Relaxed structures from a DFT study of one N2 molecule in amorphous Y2Si2O7

They can include metastable forms, forms that only their symmetry keeps from distorting, and reference structures, such as a clean host or a free molecule. Many lattices were held, and may come from another functional. Learned potentials proposed many of the starting structures, and made any amorphous part.

A cell of the film with one added N2 (2 N, 70 O, 20 Si and 20 Y atoms), relaxed in r2SCAN+rVV10:
112
Lattice="11.3825 -0.0127 -0.055 -0.011 11.2241 0.1663 -0.0553 0.1671 11.233" pbc="T T T"
O 5.739 5.337 0.096
O 1.465 6.532 0.235
O 2.964 2.6 0.345
O 7.94 4.061 0.292
Si 7.343 5.594 0.263
Si 1.144 8.146 0.301
Y 10 3.075 0.461
O 10.899 8.323 0.488
O 8.613 9.428 0.45
Si 0.298 5.549 0.907
O 0.202 0.944 1.108
O 3.152 0.178 1.238
O 0.71 4.045 1.231
O 1.99 9.03 1.272
Y 4.392 9.553 1.538
O 5.315 2.604 1.667
O 4.186 7.198 1.665
O 7.689 6.111 1.782
O 6.053 11.11 1.778
O 11.125 6.437 2.086
Y 8.329 11.169 2.078
Y 9.192 7.638 2.215
Si 5.717 1.228 2.453
Y 2.328 3.146 2.504
Y 7.048 4.007 2.545
O 9.553 2.8 2.574
Y 1.341 10.684 2.665
O 10.303 9.739 2.775
O 2.663 5.358 2.901
Si 4.048 6.238 2.946
O 7.184 1.687 3.031
O 7.766 9.209 3.215
O 5.272 5.231 3.296
O 3.23 9.67 3.45
O 4.894 0.793 3.788
O 0.603 3.496 3.831
O 2.256 1.076 3.881
Si 10.374 3.389 3.852
O 9.89 4.967 3.872
O 9.205 0.404 4.005
Y 0.591 5.867 4.032
O 1.38 7.868 4.16
O 4.006 7.266 4.307
Si 10.163 10.354 4.285
Si 2.831 8.476 4.433
O 3.823 3.03 4.452
O 8.568 7.168 4.494
Si 3.656 1.431 4.639
O 7.276 3.95 4.698
Si 7.988 8.65 4.718
O 0.304 10.593 4.756
Y 7.879 1.852 5.171
O 9.904 2.834 5.327
Y 5.206 4.441 5.438
O 9.339 9.439 5.427
N 2.36 5.018 5.452
O 6.653 8.953 5.616
Y 8.824 5.279 5.734
N 2.58 6.024 5.895
O 2.993 9.045 5.945
O 11.243 5.659 6.133
O 3.598 0.893 6.183
O 6.362 6.168 6.316
O 6.835 0.337 6.367
Y 1.664 10.926 6.358
O 5.979 2.788 6.826
Y 4.496 7.75 6.885
Si 6.677 10.012 6.901
O -0.026 0.665 7.144
O 8.42 3.399 7.277
O 4.173 5.298 7.3
O 0.741 9.269 7.583
Si 0.405 5.372 7.675
O 8.387 6.436 7.729
O 5.264 9.819 7.683
Y 10.431 2.458 7.769
O 7.888 9.477 7.808
Y 9.987 10.233 7.756
O 1.713 4.431 7.887
Si 6.791 6.205 7.886
Y 5.004 0.97 8.046
Si 6.986 3.342 7.964
Si 3.308 4.424 8.36
O 10.568 4.646 8.388
O 8.969 0.931 8.514
O 3.911 2.938 8.523
O 0.529 6.817 8.489
O 3.003 7.735 8.485
Si 1.465 8.197 8.542
O 6.57 4.756 8.639
O 5.865 7.27 8.677
O 6.837 2.361 9.274
Y 9.748 6.526 9.377
O 9.677 8.763 9.432
Si 7.863 1.067 9.717
O 6.772 11.132 9.748
Y 6.915 8.98 9.841
O 3.484 5.031 9.852
O 10.987 2.248 9.955
O 1.313 8.819 10.028
O 1.751 0.706 10.207
O 4.383 1.082 10.229
O 10.718 10.844 10.395
O 7.877 6.886 10.499
Y 4.117 6.974 10.628
Si 0.234 0.956 10.727
Y 4.867 3.409 10.677
Si 9.932 9.511 10.836
O 5.074 8.885 10.904
Si 3.036 1.21 11.104
O 10.339 5.462 11.128
O 8.486 1.371 11.189

A cell of the film with one added N2 (2 N, 70 O, 20 Si and 20 Y atoms), relaxed in r2SCAN+rVV10:
112
Lattice="11.3825 -0.0127 -0.055 -0.011 11.2241 0.1663 -0.0553 0.1671 11.233" pbc="T T T"
O 5.843 5.282 0.11
Si 7.461 5.517 0.214
O 3.007 2.587 0.26
O 8.027 3.974 0.26
O 1.543 6.474 0.344
Si 1.247 8.088 0.36
O 8.681 9.3 0.422
Y 10.04 3.002 0.568
O 11.02 8.321 0.602
Si 0.341 5.436 0.861
O 0.162 0.867 1.128
O 0.764 3.934 1.206
O 2.163 9.017 1.227
O 3.129 0.23 1.307
Y 4.459 9.555 1.49
O 5.277 2.645 1.702
O 7.816 6.042 1.73
O 4.278 7.166 1.72
O 6.014 11.164 1.742
Y 8.266 11.042 1.975
O 11.062 6.194 2.078
Y 9.272 7.566 2.255
Si 5.731 1.27 2.449
Y 2.374 3.018 2.456
Y 7.116 4.003 2.543
O 9.533 3.236 2.723
Y 1.402 10.515 2.723
O 2.796 5.211 2.84
O 10.25 9.64 2.767
O 7.24 1.698 2.936
Si 4.13 6.16 2.959
O 7.602 9.151 3.092
O 5.372 5.205 3.354
O 3.489 9.624 3.462
O 9.274 0.483 3.764
O 4.976 0.878 3.839
O 0.707 3.443 3.84
O 1.461 8.052 3.779
O 2.284 0.864 3.998
Si 10.495 3.502 4.026
Y 0.96 5.886 4.009
Si 10.095 10.366 4.217
O 10.294 5.095 4.424
O 3.895 7.076 4.387
O 8.429 7.149 4.45
Si 2.905 8.44 4.365
O 3.681 2.979 4.514
Si 7.838 8.642 4.606
Si 3.672 1.369 4.697
O 7.316 3.905 4.714
O 0.209 10.494 4.811
Y 7.931 1.785 5.085
O 9.094 9.566 5.275
O 9.953 2.728 5.372
Y 5.132 4.346 5.447
N 10.853 7.466 5.589
O 6.559 8.882 5.6
Y 8.677 5.275 5.805
O 2.926 8.942 5.907
O 1.435 5.922 6.089
O 3.659 0.817 6.234
O 6.923 0.256 6.325
Y 1.672 10.913 6.335
O 6.285 6.064 6.372
N 10.453 7.819 6.567
O 6.071 2.703 6.793
Y 4.459 7.658 6.86
Si 6.732 9.937 6.886
O 3.931 5.233 7.117
O 0.023 0.696 7.168
O 8.48 3.469 7.429
O 10.679 4.923 7.492
Si 0.849 5.433 7.465
Y 10.547 2.54 7.734
O 0.859 9.329 7.693
O 5.337 9.76 7.708
O 8.293 6.362 7.764
O 7.968 9.397 7.774
Si 6.713 6.106 7.946
Y 10.05 10.281 7.871
Si 7.005 3.27 7.981
Y 5.068 0.864 8.07
O 1.695 4.192 8.11
Si 3.342 4.323 8.327
O 9.031 0.959 8.496
O 4.038 2.878 8.507
O 0.728 6.758 8.5
O 3.121 7.797 8.558
Si 1.572 8.2 8.595
O 6.452 4.649 8.658
O 5.811 7.186 8.722
Y 9.887 6.433 9.172
O 6.849 2.273 9.282
O 9.815 8.643 9.452
Si 7.936 1.026 9.71
O 3.627 5.013 9.774
Y 7.016 8.873 9.811
O 6.897 11.04 9.765
O 10.998 2.238 9.973
O 1.336 8.751 10.086
O 1.741 0.653 10.243
O 4.383 0.955 10.236
O 8.006 6.758 10.41
O 10.715 10.793 10.363
Y 4.221 6.927 10.648
Si 0.22 0.92 10.739
Y 4.932 3.376 10.651
O 10.521 5.329 10.906
O 5.222 8.806 10.936
Si 10.03 9.405 10.857
Si 3.042 1.173 11.107
O 8.541 1.32 11.194

A cell of the film with one added N2 (2 N, 70 O, 20 Si and 20 Y atoms), relaxed in r2SCAN+rVV10:
112
Lattice="11.1289 -0.1791 0.0739 -0.1828 11.2254 0.2888 0.0682 0.2867 11.6338" pbc="T T T"
Y 4.367 4.785 0.154
Si 10.935 10.043 0.638
O 3.485 1.269 0.757
O 5.01 6.878 0.807
O 6.129 3.564 1.002
Si 7.659 4.046 1.015
O 0.513 7.345 1.058
O 1.307 10.476 1.058
O 8.533 2.749 1.55
O 7.408 8.467 1.585
O 3.285 8.726 1.671
O 7.98 5.388 1.802
Y 5.401 1.518 1.934
Y 9.346 7.106 1.86
O 10.133 9.405 1.917
O 10.825 1.821 1.964
O 3.559 3.811 2.094
Si 4.185 7.463 2.052
O 5.637 10.511 2.219
Y 1.937 2.021 2.271
Si 6.418 9.198 2.627
O 1.103 4.438 2.684
Si 9.48 2.178 2.751
O 3.236 6.363 2.754
Y 1.387 8.792 2.866
Si 2.652 4.835 2.977
O 5.365 7.964 3.137
O 3.767 1.187 3.319
O 8.776 0.85 3.377
O 10.898 7.144 3.545
O 0.698 10.913 3.745
Y 9.645 10.218 3.932
O 9.601 3.151 4.041
O 7.274 9.443 4.046
O 8.449 6.898 4.169
O 1.161 2.144 4.438
O 6.352 1.957 4.561
O 2.659 4.626 4.589
O 2.522 8.622 4.67
Si 1.007 0.587 4.84
Y 0.358 4.217 4.835
Y 6.308 6.622 4.777
Si 9.921 7.111 4.839
O 5.855 4.636 5.099
Y 4.28 0.758 5.331
Y 8.743 1.665 5.533
O 10.049 8.625 5.454
O 10.642 0.179 5.565
Si 6.947 9.708 5.634
Si 6.1 3.146 5.66
O 10.383 5.917 5.838
O 4.403 7.072 5.866
O 5.513 10.27 5.973
Si 3.061 8.062 6.074
O 2.002 11.287 6.067
O 8.104 10.648 6.199
O 7.064 8.194 6.341
O 4.702 2.77 6.453
Y 3.413 5.096 6.526
O 7.414 3.012 6.657
O 2.036 6.942 6.732
O 10.237 2.822 6.862
O 1.181 4.479 7.156
O 3.343 9.167 7.238
Y 9.889 9.823 7.396
O 4.237 0.447 7.622
O 1.444 1.869 7.713
Y 0.114 6.65 7.731
Si 0.471 3.109 7.778
O 7.064 6.024 7.808
Si 7.626 7.558 7.814
O 9.207 7.747 7.835
O 4.675 4.866 8.232
O 0.534 9.141 8.346
Y 5.137 9.832 8.253
Y 2.058 11.143 8.304
Y 8.734 3.425 8.57
Y 4.976 2.248 8.737
O 6.501 0.495 8.83
Si 6.087 5.188 8.898
O 6.893 8.473 8.911
O 9.626 11.177 9.008
O 9.62 5.482 9.112
O 6.684 3.712 9.177
O 10.958 3.195 9.31
N 3.309 6.789 9.256
N 3.987 7.673 9.29
O 3.055 1.047 9.935
Si 0.902 8.904 9.924
Si 9.263 0.388 10.145
O 0.839 7.266 10.069
O 8.804 1.929 10.197
O 2.321 9.626 10.159
O 6.023 6.023 10.284
O 3.927 3.398 10.44
Si 9.424 5.736 10.684
O 5.388 9.86 10.708
Si 6.342 11.242 10.67
Si 2.947 2.255 11.015
O 10.895 9.357 10.963
O 7.854 10.668 11.011
O 8.487 4.461 11.149
Y 6.748 7.995 11.147
O 8.866 7.15 11.192
O 5.804 1.09 11.305
O 10.425 0.433 11.356
Y 10.545 2.847 11.468
O 10.806 5.308 11.545
O 1.542 2.773 11.576
Si 1 6.532 11.611
O 2.41 5.848 11.699
Y 3.498 10.66 11.829

A cell of the film with one added N2 (2 N, 70 O, 20 Si and 20 Y atoms), relaxed in r2SCAN+rVV10:
112
Lattice="11.1289 -0.1791 0.0739 -0.1828 11.2254 0.2888 0.0682 0.2867 11.6338" pbc="T T T"
Si 10.917 10.056 0.557
O 3.473 1.256 0.678
O 6.065 3.515 0.936
O 4.978 6.835 0.869
Si 7.58 4.056 0.955
O 0.48 7.332 0.951
O 1.284 10.5 1
O 8.497 2.803 1.563
O 7.397 8.431 1.555
O 7.84 5.443 1.67
O 3.332 8.799 1.666
Y 5.435 1.44 1.763
Y 9.284 7.14 1.801
O 10.076 9.444 1.806
O 10.787 1.86 1.982
O 3.264 3.888 2.116
Si 4.196 7.514 2.084
Y 1.97 1.908 2.232
O 5.735 10.517 2.168
N 0.491 4.504 2.378
N 10.787 5.064 2.386
Si 6.447 9.175 2.621
O 3.131 6.48 2.735
Si 9.407 2.143 2.765
Y 1.448 8.809 2.86
O 3.852 1.232 3.236
O 5.371 8.001 3.163
O 8.729 0.786 3.334
Si 3.306 4.94 3.353
O 10.811 7.429 3.512
O 0.734 10.952 3.69
Y 9.675 10.171 3.869
O 7.337 9.442 4.007
O 9.523 3.074 4.086
O 8.408 6.865 4.056
O 4.673 4.923 4.196
O 1.134 2.18 4.376
O 2.125 4.778 4.459
O 6.416 1.99 4.733
O 2.461 8.645 4.723
Si 1.011 0.617 4.803
Y 6.252 6.354 4.77
Si 9.828 7.167 4.786
Y 0.142 4.12 5.092
Y 4.382 0.861 5.266
O 10.648 0.158 5.522
O 9.88 8.642 5.485
Y 8.657 1.548 5.576
Si 6.927 9.64 5.579
O 2.257 0.153 5.686
O 6.861 4.56 5.68
O 10.356 5.96 5.739
O 5.474 10.228 5.843
Si 6.256 3.112 5.931
O 4.361 7.072 5.867
Si 3.027 8.036 6.105
O 8.028 10.602 6.229
O 7.006 8.15 6.328
Y 3.356 5.086 6.439
O 4.708 2.986 6.495
O 1.981 6.912 6.733
O 10.107 2.824 6.889
O 7.27 2.406 7.067
O 1.07 4.406 7.21
O 3.298 9.122 7.3
Y 9.827 9.853 7.407
O 4.29 0.471 7.511
O 1.246 1.755 7.673
Y 0.046 6.675 7.679
Si 0.341 3.036 7.828
Si 7.585 7.581 7.825
O 7.03 6.075 7.942
O 9.171 7.773 7.864
Y 5.165 9.795 8.107
O 4.433 5.315 8.244
Y 2.101 11.125 8.191
O 0.531 9.223 8.253
Y 8.554 3.402 8.641
O 6.484 0.292 8.821
Y 5.083 2.098 8.8
Si 5.878 5.335 8.891
O 6.847 8.502 8.918
O 9.589 5.439 9.029
O 9.461 11.235 8.974
O 6.446 3.832 9.099
O 10.825 3.09 9.348
Si 0.918 8.933 9.811
O 3.003 1.04 9.854
O 0.81 7.296 9.921
Si 9.16 0.391 10.144
O 2.36 9.587 10.066
O 8.634 1.91 10.274
O 5.866 6.058 10.342
O 3.898 3.378 10.382
Si 9.384 5.722 10.593
O 5.334 9.732 10.749
Si 6.3 11.078 10.661
Si 2.9 2.247 10.943
O 10.925 9.393 10.864
O 8.436 4.445 11.084
O 8.848 7.138 11.109
O 7.822 10.612 11.064
O 5.72 1.02 11.159
Y 6.699 7.921 11.168
O 10.394 0.45 11.286
O 10.79 5.303 11.401
Si 0.957 6.569 11.444
Y 10.474 2.81 11.466
O 2.342 5.85 11.515
O 1.503 2.746 11.561
Y 3.441 10.624 11.727
Y 4.312 5.09 11.763

A cell of the film with one added N2 (2 N, 70 O, 20 Si and 20 Y atoms), relaxed in r2SCAN+rVV10:
112
Lattice="11.1289 -0.1791 0.0739 -0.1828 11.2254 0.2888 0.0682 0.2867 11.6338" pbc="T T T"
O 6.181 3.405 0.63
Si 10.953 9.964 0.587
O 3.468 1.173 0.72
Si 7.667 3.985 0.788
O 5.031 6.785 0.863
O 0.552 7.291 1.009
O 1.322 10.389 1.012
O 8.568 2.782 1.5
O 7.923 5.364 1.536
O 7.471 8.381 1.63
Y 5.41 1.417 1.748
O 3.333 8.694 1.697
Y 9.373 7.027 1.825
O 10.15 9.342 1.874
O 10.822 1.785 1.992
O 3.524 3.837 1.975
Si 4.218 7.417 2.086
O 5.743 10.462 2.15
Y 1.975 2.02 2.269
Si 6.466 9.136 2.638
Si 9.469 2.198 2.748
O 1.129 4.427 2.745
O 3.208 6.368 2.789
Y 1.4 8.727 2.848
N 5.837 3.671 3.028
Si 2.688 4.816 2.987
O 5.396 7.94 3.17
O 3.895 1.234 3.29
N 6 4.744 3.274
O 8.713 0.885 3.36
O 10.879 7.106 3.501
O 0.745 10.895 3.703
Y 9.665 10.256 3.86
O 9.616 3.16 4.045
O 7.322 9.422 4.048
O 8.429 6.787 4.162
O 1.225 2.112 4.428
O 2.809 4.541 4.591
O 2.439 8.578 4.706
Si 1.055 0.551 4.81
Si 9.905 7.08 4.799
O 6.35 2.018 4.902
Y 0.418 4.176 4.876
Y 6.31 6.598 4.912
Y 4.335 0.826 5.342
O 9.987 8.62 5.368
O 10.671 0.165 5.503
Y 8.744 1.673 5.563
Si 6.965 9.729 5.62
O 5.894 4.697 5.735
O 10.42 5.908 5.803
O 4.39 7.057 5.809
O 5.503 10.264 5.896
O 2.07 11.256 6.021
Si 6.12 3.139 6.069
Si 3.033 7.984 6.072
O 8.109 10.672 6.198
O 7.043 8.244 6.41
Y 3.492 5.037 6.622
O 2.05 6.821 6.706
O 4.679 2.778 6.782
O 10.202 2.825 6.879
O 7.486 2.859 6.919
O 1.227 4.342 7.17
O 3.329 9.038 7.282
Y 9.926 9.829 7.348
O 4.294 0.327 7.634
O 1.286 1.681 7.694
Y 0.139 6.628 7.689
Si 0.435 3.011 7.785
O 9.251 7.762 7.806
O 7.128 6.041 7.854
Si 7.676 7.572 7.857
Y 5.171 9.684 8.151
O 0.566 9.105 8.289
Y 2.1 11.043 8.257
O 4.51 5.481 8.466
Y 8.687 3.432 8.675
O 6.578 0.244 8.793
Y 5.073 1.984 8.932
Si 6.025 5.322 8.912
O 9.715 5.463 9.044
O 6.93 8.43 8.981
O 9.541 11.08 9.007
O 6.473 3.773 9.059
O 10.939 3.095 9.33
O 2.984 0.945 9.916
Si 0.948 8.828 9.859
O 0.863 7.195 9.996
O 2.392 9.49 10.098
Si 9.222 0.306 10.151
O 8.733 1.84 10.225
O 3.883 3.284 10.385
O 6.183 6.001 10.379
Si 9.524 5.715 10.613
Si 6.345 11.015 10.632
O 5.378 9.67 10.718
O 10.951 9.304 10.896
Si 2.898 2.162 10.988
O 8.578 4.386 10.972
O 5.719 0.942 11.12
O 8.977 7.124 11.13
O 7.854 10.561 11.086
Y 6.818 7.901 11.221
O 10.423 0.36 11.329
Y 10.542 2.761 11.466
O 10.857 5.246 11.514
Si 1.038 6.491 11.549
O 1.528 2.707 11.595
Y 4.434 5.055 11.612
O 2.453 5.829 11.587
Y 3.471 10.533 11.765

A cell of the film with one added N2 (2 N, 70 O, 20 Si and 20 Y atoms), relaxed in r2SCAN+rVV10:
112
Lattice="11.1289 -0.1791 0.0739 -0.1828 11.2254 0.2888 0.0682 0.2867 11.6338" pbc="T T T"
O 1.44 2.458 0.081
Y 3.593 10.386 0.311
Si -0.105 10.266 0.551
O 3.547 1.302 0.845
O 4.977 6.881 0.787
O 6.154 3.576 1.019
Si 7.631 4.193 1.017
O 0.518 7.333 1.068
O 1.361 10.581 1.12
N 8.223 0.189 1.256
N 7.33 0.851 1.286
O 7.35 8.609 1.599
O 8.665 3.106 1.706
O 7.787 5.632 1.672
O 3.169 8.618 1.653
Y 9.339 7.207 1.857
O 10.203 9.444 1.911
Si 4.132 7.408 2.043
O 10.711 1.778 2.064
O 5.316 10.444 2.114
O 3.704 3.688 2.188
Y 5.167 1.82 2.315
Y 1.807 1.877 2.342
Si 6.255 9.251 2.607
O 1.211 4.318 2.732
O 3.326 6.229 2.785
Si 9.484 2.376 2.915
Y 1.321 8.82 2.873
Si 2.757 4.707 3.045
O 5.306 7.953 3.122
O 3.548 1.126 3.513
O 10.882 7.073 3.531
O 8.732 1.094 3.599
O 0.66 11.005 3.788
Y 9.568 10.38 3.897
O 7.106 9.609 4.017
O 8.412 6.967 4.149
O 9.671 3.321 4.204
O 6.004 2.085 4.556
O 1.094 2.183 4.556
O 2.48 8.645 4.634
O 2.751 4.542 4.661
Y 6.26 6.641 4.753
Si 9.894 7.15 4.818
Si 0.976 0.619 4.923
Y 0.446 4.324 4.91
O 5.773 4.693 5.298
O 10.049 8.706 5.332
Y 4.169 0.797 5.527
O 10.608 0.193 5.616
Si 6.87 9.778 5.647
Y 8.876 1.701 5.725
Si 6.013 3.175 5.783
O 4.368 7.084 5.792
O 10.34 5.992 5.867
Si 3.006 8.027 6.016
O 5.447 10.334 6.053
O 8.096 10.654 6.174
O 1.897 11.284 6.215
O 6.991 8.23 6.308
Y 3.461 5.119 6.615
O 1.979 6.879 6.604
O 4.685 2.82 6.704
O 7.395 2.975 6.653
O 10.21 2.896 7.039
O 1.159 4.549 7.245
O 3.25 9.057 7.238
Y 9.912 9.783 7.362
Y 0.13 6.682 7.744
O 4.116 0.368 7.763
O 1.467 1.988 7.841
O 7.063 6.015 7.801
Si 7.57 7.57 7.774
O 9.15 7.779 7.772
Si 0.462 3.202 7.916
Y 4.971 9.681 8.267
O 0.545 9.078 8.385
O 4.483 5.455 8.456
Y 1.915 11.214 8.471
O 6.568 0.272 8.574
Y 8.636 3.553 8.641
Y 4.987 2.05 8.934
Si 5.992 5.323 8.919
O 6.796 8.393 8.906
O 9.806 11.234 8.937
O 6.473 3.777 9.045
O 9.626 5.553 9.124
O 10.95 3.294 9.445
Si 1.057 8.839 9.933
Si 9.346 0.406 10.048
O 2.952 0.999 10.087
O 8.798 1.923 10.144
O 0.96 7.206 10.088
O 2.493 9.541 10.124
O 6.149 6 10.386
Si 6.397 11.098 10.427
O 3.865 3.365 10.464
Si 9.462 5.785 10.701
O 5.437 9.753 10.67
O 7.932 10.626 10.818
O 5.744 1.014 10.895
O -0.043 9.558 10.896
Si 2.913 2.24 11.126
O 8.479 4.512 11.139
O 8.958 7.223 11.194
Y 6.779 7.955 11.197
O 10.483 0.443 11.289
Y 10.521 2.873 11.543
O 10.816 5.31 11.574
Si 1.038 6.506 11.649
Y 4.458 5.073 11.741
O 2.426 5.78 11.774

A cell of the film (70 O, 20 Si and 20 Y atoms), relaxed in r2SCAN+rVV10:
110
Lattice="11.1289 -0.1791 0.0739 -0.1828 11.2254 0.2888 0.0682 0.2867 11.6338" pbc="T T T"
Si 10.949 10.012 0.61
O 3.466 1.229 0.749
O 5.015 6.881 0.82
O 6.143 3.525 0.945
Si 7.658 4.046 0.974
O 0.534 7.315 1.034
O 1.314 10.455 1.038
O 8.573 2.785 1.532
O 7.433 8.46 1.598
O 3.279 8.721 1.694
O 7.957 5.395 1.751
Y 5.367 1.514 1.864
Y 9.36 7.091 1.853
O 10.15 9.383 1.901
O 10.818 1.782 1.982
O 3.603 3.812 2.07
Si 4.19 7.461 2.062
O 5.659 10.513 2.128
Y 1.936 2.025 2.281
Si 6.425 9.209 2.607
O 1.152 4.397 2.691
Si 9.48 2.192 2.758
O 3.246 6.357 2.767
Y 1.382 8.774 2.883
Si 2.7 4.813 2.987
O 5.369 7.99 3.138
O 3.806 1.216 3.322
O 8.731 0.885 3.378
O 10.9 7.098 3.529
O 0.723 10.924 3.734
Y 9.65 10.263 3.897
O 9.625 3.161 4.048
O 7.269 9.49 4.025
O 8.439 6.9 4.17
O 1.195 2.142 4.455
O 2.707 4.604 4.6
O 6.334 1.978 4.718
O 2.466 8.612 4.717
Si 1.028 0.582 4.841
Y 0.393 4.221 4.844
Y 6.292 6.641 4.793
Si 9.919 7.111 4.823
O 5.848 4.661 5.186
Y 4.296 0.851 5.356
O 10.053 8.644 5.395
O 10.649 0.188 5.539
Y 8.735 1.689 5.554
Si 6.932 9.755 5.609
Si 6.115 3.195 5.789
O 10.386 5.924 5.831
O 4.387 7.067 5.825
O 5.488 10.312 5.928
Si 3.044 8.024 6.096
O 2.028 11.28 6.065
O 8.098 10.671 6.194
O 7.019 8.248 6.343
O 4.731 2.864 6.636
Y 3.436 5.083 6.579
O 7.469 3.068 6.71
O 2.031 6.888 6.741
O 10.187 2.826 6.899
O 1.18 4.417 7.155
O 3.348 9.081 7.303
Y 9.907 9.827 7.365
O 4.248 0.424 7.629
O 1.335 1.785 7.734
Y 0.115 6.634 7.722
Si 0.426 3.076 7.795
O 7.035 6.059 7.786
Si 7.614 7.584 7.798
O 9.194 7.764 7.787
Y 5.152 9.794 8.186
O 0.545 9.121 8.325
Y 2.065 11.106 8.299
O 4.495 5.333 8.409
Y 8.669 3.473 8.613
O 6.556 0.405 8.781
Y 5.022 2.115 8.87
Si 6 5.321 8.904
O 6.882 8.463 8.922
O 9.579 11.121 9.007
O 6.523 3.795 9.076
O 9.611 5.507 9.095
O 10.929 3.201 9.33
O 3.006 1.013 9.937
Si 0.95 8.856 9.891
O 0.879 7.22 10.028
Si 9.239 0.362 10.139
O 2.381 9.551 10.125
O 8.769 1.903 10.189
O 6.111 6.059 10.344
O 3.91 3.353 10.439
Si 6.337 11.17 10.627
Si 9.439 5.74 10.671
O 5.371 9.809 10.678
O 10.949 9.33 10.933
Si 2.914 2.225 11.016
O 7.838 10.641 11.042
O 8.484 4.454 11.099
O 5.748 1.084 11.153
O 8.905 7.157 11.193
Y 6.78 7.996 11.171
O 10.416 0.4 11.337
Y 10.531 2.821 11.469
O 10.814 5.288 11.527
O 1.524 2.754 11.593
Si 1.019 6.507 11.581
Y 4.444 5.088 11.722
O 2.429 5.822 11.651
Y 3.48 10.608 11.804

A cell of the film with one added N2 (2 N, 70 O, 20 Si and 20 Y atoms), relaxed in r2SCAN+rVV10:
112
Lattice="11.2853 0.0111 -0.2338 0.0026 11.2191 -0.3618 -0.2313 -0.3634 11.5603" pbc="T T T"
O 8.735 9.954 -0.12
O 2.823 10.124 -0.129
Y 9.218 2.875 -0.009
O 11.193 9.189 0.014
Y 7.212 0.144 0.106
Y 8.427 6.363 0.212
Si 4.478 2.486 0.497
Y 1.569 3.051 0.758
O 5.355 1.169 1.032
O 10.451 6.15 1.096
O 8.291 4.387 1.323
Y 5.805 7.938 1.329
Si 2.287 10.776 1.262
O 1.344 0.859 1.426
O 6 10.136 1.449
O 8.494 1.379 1.47
O 10.814 3.369 1.498
Y 1.044 7.487 1.51
Y 10.491 0.091 1.637
O 6.358 5.909 1.719
O 3.736 7.227 1.702
O 3.617 2.963 1.786
O 8.136 7.96 1.761
Si 11.006 4.895 1.99
O 1.343 5.115 2.077
O 1.431 9.731 2.2
Si 5.136 0.152 2.358
Si 7.121 4.681 2.408
O 3.563 -0.068 2.6
O 8.824 10.515 2.579
O 6.34 3.38 2.944
Si 8.816 8.947 2.862
O 10.406 8.447 3.074
Si 3.584 6.796 3.236
O 10.974 1.113 3.574
O 10.683 5.176 3.566
O 2.055 7.307 3.621
O 5.685 0.793 3.727
Y 7.969 1.265 3.665
Y 4.324 3.227 3.807
O 3.622 5.277 3.833
O 7.831 5.259 3.841
O 4.752 7.597 4.104
O 1.827 2.954 4.3
O 8.074 8.544 4.272
Y 1.093 9.312 4.355
Y 9.501 6.805 4.53
Y 1.45 5.281 4.645
Si 0.859 1.711 4.719
O 3.138 9.391 5.061
O 8.394 2.968 5.166
O 1.811 0.475 5.299
Si 7.81 4.467 5.298
O 8.372 0.177 5.548
Si 4.317 8.368 5.485
O 0.32 7.318 5.564
O 4.804 2.232 5.841
O 6.266 4.374 5.816
Y 4.093 0.111 5.901
O 5.473 9.402 5.98
O 0.039 2.144 6.188
O 8.68 5.477 6.23
Y 7.681 9.594 6.278
O 9.47 8.131 6.497
O 0.346 9.706 6.49
O 0.855 4.716 6.586
O 3.712 7.294 6.571
Si 11.124 8.227 6.604
Si 5.547 3.298 6.82
Y 8.867 1.655 6.94
Si 0.49 3.362 7.277
Y 1.114 0.445 7.571
O 6.786 2.582 7.722
O 3.18 0.066 7.794
O 4.507 4.016 7.751
O 10.321 3.474 7.898
O 7.315 0.139 7.987
O 1.611 2.633 8.185
Y 9.148 6.668 8.171
Si 3.545 7.333 8.209
O 10.263 0.681 8.312
O 0.095 7.589 8.284
O 7.441 8.166 8.383
O 2.883 8.727 8.702
Si 6.596 1.3 8.845
N 7.049 5.331 8.789
O 2.676 6.071 8.795
O 5.027 7.305 8.803
O 5.043 1.197 9.173
O 10.093 9.606 9.301
Y 3.594 3.077 9.41
N 6.188 4.974 9.395
Si 10.505 3.992 9.477
O 0.19 5.259 9.481
Si 6.216 8.187 9.478
Y 3.654 10.753 9.515
Si 10.655 -0.028 9.698
O 0.995 -0.29 9.752
O 5.69 9.705 9.848
Y 1.093 8.722 9.949
Si 1.706 5.592 10.037
O 9.071 4.465 10.062
O 7.467 1.488 10.201
O 9.306 7.261 10.269
O -0.215 2.852 10.667
O 2.262 4.261 10.734
Si 9.605 8.785 10.664
O 6.51 7.391 10.887
O 1.53 6.846 11.033
O 10.125 0.545 11.091
O 3.067 1.488 11.055
O 5.032 3.174 11.193
